Simulation summary

Task: estimate the HSE result for K2CdGeS4 (space group I-4).
Answer: calculated direct gap E_g,dir 3.416 eV and orientationally averaged effective hole mass (harmonic average) 1.049 m₀

Task: estimate the AM05 result for intermetallic ZrTi2Ga4 (space group I4/mmm).
Answer: cell volume per atom 16 A^3/atom

Q: What does GGA-PBEsol give for the calcium magnesium cadmium oxide CaMg2CdO4 (space group Cmmm)?
A: The isotropic shear modulus μ (Hill approximation) is 77.27 GPa, the VRH-averaged elastic modulus E is 195.9 GPa, the maximum phonon frequency at Γ (simulation cell) is 567.5 1/cm, the mixing enthalpy with respect to Cmmm CaMg3O4 and Cmmm CaCd3O4 is 86.54 meV atom⁻¹, the Poisson's ratio (Hill) is 0.268 and the longitudinal wave speed c_L in a polycrystal is 7.178 km/s.

Q: What does GFN1-xTB (tight binding) give for β-Ga2O3 (space group C2/m) (+2% biaxial strain in the (001) plane)?
A: The energy relative to the unstrained structure is 6.924 meV atom⁻¹ and the average in-plane stress (tensile positive) is 4.793 GPa.